Calculated properties

Formula  Space group  Case  Method  Remark  Result
elemental silicon-I  -  complex of a substitutional In atom and the vacancy  hybrid DFT (HSE06)  shallow levels aren't counted  highest stable charge state q_max 1 e; lowest stable charge state -2 e
orthorhombic chromium(III) nitride(101) slab  No. 71  N termination above Cr, from the bulk band edges  DFT (r2SCAN)  -  electron affinity 5.54 eV
Ag2Mn3V3O12  C2/c  -  r2SCAN+U  -  E_above_hull 2 meV per atom; ρ 4.87 g/cm3
monoclinic SrB2S4  No. 14  Sr vacancy  r2SCAN with HSE06 band edges  -  300 K emission peak width (FWHM) for capture of a CBM electron by the -1 charge state 0.41 eV
monoclinic SrP7(10-2) slab  No. 14  Sr termination above P, from the bulk band edges  hybrid DFT (HSE06)  -  ionisation energy 4.34 eV
Ta5N6  P63/mcm  dilute O solute on N's site  DFT (r2SCAN)  -  enthalpy of dissolution per solute atom at saturation 1.54 eV; change in volume on solute incorporation 1.5 Å³ per solute atom
tetragonal Sn2Mn2Ba(101) slab  No. 139  half a layer of Ba termination above Mn  DFT (r2SCAN)  -  site-projected magnetic moment of the outermost Mn atoms 4.20 μ_B
Ti0.75V0.25O2  Pbca  random alloy  DFT (r2SCAN)  -  avg. NN spacing (Ti–O) 1.96 Å; avg. NN spacing (V–O) 1.94 Å
V3GaN  Cmcm  (010) surface, ending in Ga over 2 V  DFT (r2SCAN)  -  site-projected magnetic moment of the outermost V atoms 0.53 μ_B
trigonal barium closo-dodecaborate(11-20) slab  No. 159  half a layer of H termination above half a layer of H, half a layer of H, B, H, B, B, half a layer of H and B, from the bulk band edges  hybrid DFT (HSE06)  -  ionisation energy 8.42 eV
BaSr3O4  Cmmm  Sr on Ba's site, in the growth that favours it most  r2SCAN with HSE06 band edges  Its formation energy is below zero at every Fermi level, so either the crystal takes up this defect in bulk, or a competing phase that would limit it isn't listed  formation energy at the VBM for charge state 0 -0.36 eV
monoclinic Mn2Br3F  No. 12  -  r2SCAN+U+rVV10  -  magnetization M 0.00 Bohr magnetons per atom
Ca2Ir3O8  R-3m  (01-12) surface, ending in half a plane of Ir over O  DFT (r2SCAN)  -  work function Φ 4.72 eV
kesterite copper zinc tin selenide  -  Zn-on-Sn antisite, in the growth that favours it most  r2SCAN with HSE06 band edges  further charges may be stable  energy of defect formation with the Fermi level at the gap centre 1.27 eV
Sr2ZnSi2O7  P-421m  (110) surface, ending in Sr over 2 O, from the bulk band edges  hybrid DFT (HSE06)  -  ionisation energy 6.09 eV
AgBi3O2(PO4)2  P1  N on O's site, site 1a at 0.21 0.51 0.73, in equilibrium with the phases into which the crystal would decompose  r2SCAN with HSE06 band edges  further charges may be stable  energy of defect formation with the Fermi level at the gap centre 4.04 eV